Computed values

Ni3Sb2Te2 in Cm by r2SCAN -> bulk elastic modulus 83 GPa
Te3Cl2 in P21/c by r2SCAN+rVV10 -> bulk elastic modulus 19 GPa
TaW2Mo in Immm by r2SCAN -> bulk elastic modulus 280 GPa
Sr4MnTi3O12 in Im-3m by r2SCAN+U -> bulk elastic modulus 189 GPa
C7H12O10PbS in P-1 by r2SCAN+rVV10 -> bulk elastic modulus 32 GPa
Tb in R-3m by r2SCAN -> bulk elastic modulus 39 GPa [experiment: Tb (α, hcp, P63/mmc): bulk modulus 39.9 GPa (isothermal)]
SrCr3(BO3)4 in R32 by r2SCAN+U -> bulk elastic modulus 176 GPa
C8H8O4W in Aea2 by r2SCAN+rVV10 -> bulk elastic modulus 10 GPa